DFT results

revPBE+D3(BJ) gives a freestanding sheet of SbAsI₆ (R3, No. 146) (number of layers: 1) an ionization energy of 5.93 eV.
TPSS predicts that SnSb₂Te₄ (R3̄m, No. 166) has a m_e* of 0.12 m₀.
PBE gives a (0001)-oriented α-titanium surface (t_film = 7.0 Å) a ⟨d_NN⟩ of 2.795 Å, an extent of the slab's atomic coordinates along the surface normal of 4.440 Å and a closest atom–atom distance of 2.795 Å.
PET-OMAD-S (machine-learned potential) gives TiTa₆ (R3̄, No. 148) a volume of 17.5 Å^3/atom.